r2SCAN predicts that CsRb3Sc4S8 [R3m] has a heat of formation of -2.00 eV per atom.

r2SCAN predicts that the neutral As vacancy (V_As) in Ga2NAs [R3m, no. 160] (28-atom simulation cell) has a density of electronic states g(E) within roughly 0.4 eV on either side of the Fermi level of 0.096 states/eV per atom.

HISS predicts that the RhLaAsF (100) surface [P4/nmm, no. 129] (t_film = 12.0 Å) has a calculated bandgap of 0.00 eV.

HSE06 predicts that neutral antisite B on the Sb sublattice (B_Sb) in B4PAs2Sb [R3m, no. 160] (32-atom simulation cell) has a calculated maximum bandgap in the neighbourhood of the Fermi energy of 0.658 eV and a calculated E_LUMO − E_HOMO of 0.000 eV.

LDA gives Tl2TaCl6 [P-3m1] a calculated bandgap of 0.00 eV.

LDA gives Ga3Zn4Ba2Ge [C222, no. 21] a density of electronic states g(E) within roughly 0.4 eV on either side of the Fermi level of 0.450 states/eV per atom.

optPBE-vdW predicts that a (101)-oriented slab of Fe8N (slab thickness of about 8 Å) has a WF of 5.02 eV.

HSE06 gives substitutional Ta (Ta_Ti) (site 1 of 2) in titanium [C2/m, no. 12] (1 out of 36) a density of electronic states g(E) within roughly 0.4 eV on either side of the Fermi level of 0.762 states/eV per atom.